Simulation summary

PBE0-D3(BJ) predicts that the gas-phase reaction BiH2(OMe) → BiH2 + OMe (remark: not checked against measurements) has a bond dissociation enthalpy at 298 K of 215.1 kJ/mol and an entropy of reaction at 298 K and 1 bar of 158 J/(mol K).